Simulation summary

With hybrid DFT (HSE06), we obtain for In2AlP2As (Cm, No. 8) (in the In2GaP2As lattice) a mean distance to the closest neighbouring atom of 2.450 Å and an average of the 4 shortest interatomic distances from the Al site of 2.412 Å. Calculations on Ta2Ni5Pd5 (Pmmm, No. 47) with DFT (r2SCAN) yield a volume per atom of 13.5 Å3/atom. With PET-OMAD-S (machine-learned potential), we obtain for Nb2MoO8 (Cmm2) a volume per atom of 14.0 Å3/atom. Calculations on Hf5BSn3 (P63/mcm) with DFT (r2SCAN) yield an average DOS within approximately ±0.4 eV of the Fermi level of 0.498 states/eV per atom. With hybrid DFT (HSE06), we obtain for C5FeSe5 (C2/c) (+2% biaxial strain in the (100) plane) a calculated lowest direct bandgap of 2.379 eV and a directionally averaged hole effective mass (harmonic mean) of 1.108 m_0. With LAK, we obtain for K2Pd (P6/mmm, No. 191) a formation energy of 0.10 eV atom⁻¹. With DFT (PBEsol), we obtain for CsRbIrCl4Br2 (I-4m2, No. 119) (+1.2% (001) biaxial strain) a volume per atom of 29.3 Å3/atom. With SOGGA, we obtain for BaAg2SiSe2Te2 (Fmm2) a formation energy of -0.59 eV atom⁻¹. Calculations on Hf5Zn2Al (I4/mmm, No. 139) with DFT (r2SCAN) yield a density of 11.48 g/cm^3, a mean distance to the closest neighbouring atom of 2.930 Å, a lattice parameter a of 4.314 Å, a c lattice constant of 16.32 Å and an average of the 12 shortest interatomic distances from the Hf site of 3.007 Å. With GLLB-SC, we obtain for Al2TeS4 (C2/m, No. 12) an electron band mass of 0.49 m_0. With PBEsol+DMFT, we obtain for HfMnCoPt (Pmmm) (on the lattice of VMnCoPt) a calculated Eg of 0.00 eV. Calculations on CuCoSnSe4 (Imma) with AM05 yield a calculated Eg of 0.00 eV.